{"compound": "orthorhombic NaFe6Ge6", "space_group": "Immm", "method": "r²SCAN", "shear modulus [GPa]": 82, "Young's modulus [GPa]": 200}
{"compound": "tetragonal AgZn2InS4", "space_group": "I-4", "method": "G0W0 with spin-orbit coupling", "calculated band gap [eV]": 2.25, "measured": "Ag0.5In0.5ZnS2 (alloy): optical gap 1.95 eV (solid solution of ZnS and AgInS2)"}
{"compound": "tetragonal V2B", "space_group": "I4/mcm", "method": "r²SCAN", "shear modulus [GPa]": 208, "Young's modulus [GPa]": 490}
{"compound": "rock-salt scandium mononitride", "method": "r²SCAN", "calculated least direct gap [eV]": 1.29, "measured": "smallest direct gap 2.1 eV (rock-salt)"}